Computed values

Compound & System & Theory & Remark & Binding energy E_b of the oxygen 1s level with respect to the vacuum level of the surface without adsorbates (calibrated to one measured line) [eV] & Oxygen 1s core-electron binding energy shift (ΔCEBE) from the same level in the substrate [eV] \\
\hline
α-cristobalite SiO2(101) surface with 4.9 single silanol groups per nm² & surface O atom (bonded to Si, and to Sb of the adsorbate; 0.4 Å below the adsorbate-free surface's top heavy atom) beside the adsorbed product of the step O-SbCl2* + Sb(SiMe3)3 → O-SbCl(Sb(SiMe3)2)* + SiMe3Cl (earlier: SbCl3 binds at O-H and loses Cl as HCl), θ = 0.61 nm⁻² & HSE06 ΔSCF on r2SCAN+rVV10 geometries & its lab check passed, but had no case like this; the product may have lower forms; less sure, as electrons probably drifted into a level that the hole pulls down & 536.65 & -1.30 \\
am-HfO2 with a surface OH concentration of 6.7 per nm² & surface O atom (bonded to 3 Hf; 3.9 Å below the adsorbate-free surface's top heavy atom) beside intact adsorbed NbCl5, θ = 0.84 nm⁻² & PBEsol ΔSCF on r2SCAN+rVV10 geometries & its lab check passed, but had no case like this; one small patch, and a learned potential made the glass; a bond of the surface opens & 534.33 & -0.18 \\